Calculations on the oxidation of the Ga–P bond in Ga(OH)₂(H₂O)-PH₂ (a cluster model of GaP) by aqueous H₂O₂ in the presence of H₃O⁺ (microsolvated by 3 additional waters, 1 M etchant with its components preassociated, oxidation via a stepwise route) with r²SCAN-D4/SMD//B3LYP-D4 (remark: this method missed its lab check; includes the metal's uptake of water; the metal may hold too few waters) yield a Gibbs energy of the first transition state relative to the separated reactants, 3 H transfers, 25 °C of 3.7 kJ mol⁻¹, a relative Gibbs free energy of INT1 vs. separated reactants (bond intact, no new non-water group on the metal, 25 °C) of -28.8 kJ mol⁻¹, a Gibbs free energy of TS2 (Ga–O bond formation and 2 H transfers) relative to the separated reactants at 25 °C of 2.7 kJ mol⁻¹, a Gibbs free energy of the second intermediate (bond intact, new non-water ligand on the metal) relative to the separated reactants at 25 °C of -32.2 kJ mol⁻¹ and a TS3 Gibbs energy relative to the separated reactants at 25 °C (P-O formation, Ga-P rupture, O-O rupture, H transfer) of 4.2 kJ mol⁻¹.
With PBE0-D3(BJ)/SMD//B3LYP-D4, we obtain for H₃PO₄-mediated hydrolysis of the Si-O bond in the Si(CH₂SiH₃)(OH)₂-OSiH₃ cluster (low-k film or silane monolayer model) in aqueous solution (3 additional explicit water molecules, 1 M etchant, associative mechanism) (remark: this method missed its lab check; in ωB97M-V/SMD it lies below a neighboring minimum, so is no barrier from that side) a Gibbs free energy of the first transition state (Si-O bond formation and 3 H transfers) relative to the separated reactants at 25 °C of 92.5 kJ mol⁻¹ and a ΔG_TS2 (Si-O breaking + H transfer, T = 25 °C, relative to the free reactants) of 84.9 kJ mol⁻¹.
With DLPNO-CCSD(T)/CBS//B3LYP-D4 plus ωB97M-V/SMD solvation, we obtain for Si-H oxidation in Si(SiH₃)₂F-H by H₂O₂ with F⁻ in water (Si cluster model) (microsolvated by 3 additional waters, 1 M etchant with its components preassociated, oxidation via a stepwise route) (remark: this method missed its lab check; no saddle was found, so a constrained structure stands in for it) a ΔG_TS1 referenced to the separate reactants (Si–O bond making and H transfer, T = 25 °C) of 34.4 kJ mol⁻¹.
Calculations on the aqueous reaction Hf(OH)₃-OSi(OH)₃ + H₃PO₄ (Hf–O cleavage, Hf silicate cluster model) (3 added explicit waters, c(etchant) = 1 mol/L, via initial addition of the new group to the metal) with ωB97M-V/SMD//B3LYP-D4 (remark: this method missed its lab check; includes the metal's uptake of water; the metal may hold too few waters; forms with a further bridge, which can be much lower, were left out) yield a relative Gibbs energy of TS1 (Hf-O formation, 25 °C, separated reactants taken as zero) of -30.5 kJ mol⁻¹ and a ΔG(separated reactants → product complex) at 25 °C of -68.7 kJ mol⁻¹.
With PBE0-D3(BJ)/SMD//B3LYP-D4, we obtain for the aqueous oxidation of the Si-Si bond of Si(SiH₃)₂F-SiH₃ (a silicon cluster model) by peracetic acid with HF (microsolvated by 3 additional waters, 1 M etchant with its components preassociated, oxidation via a stepwise route) (remark: this method missed its lab check; in ωB97M-V/SMD it lies below a neighboring minimum, so is no barrier from that side) a ΔG_TS1 referenced to the separate reactants (Si–O bond making and H transfer, T = 25 °C) of 40.9 kJ mol⁻¹.